Simulation summary

K3NbO2SeS (space group Cmm2) | LAK (remark: doubtful: it includes the strain energy of another functional's geometry) | energy relative to the ordered Cm structure 1.854 meV atom⁻¹
Mg4La2PtLi (space group Amm2) | r2SCAN | electronic density of states near the Fermi level (within about 0.2 eV) 0.547 states/eV per atom | isotropic shear modulus μ (Hill approximation) 21.98 GPa | Young's modulus E in the Hill approximation 56.71 GPa | Poisson's ratio (Voigt–Reuss–Hill average) 0.290 | longitudinal acoustic velocity (polycrystalline average) 3.912 km/s | vt (polycrystal) 2.126 km/s
NbCoSn (space group P-62m) | PBEsol | lattice constant a 6.710 Å | c-axis lattice parameter 3.670 Å | density 9.419 g/cm3 | average nearest-neighbour interatomic distance 2.555 Å [experiment: NbCoSn (half-Heusler, F-43m): density 8.51 g/cm³ (polycrystal, 99.86% dense, spark plasma sintered, Archimedes)]
CdHg4Se5 (space group I-4) | PBEsol | minimum optical phonon frequency ω_min at the Γ point (imaginary modes negative) 24.98 cm⁻¹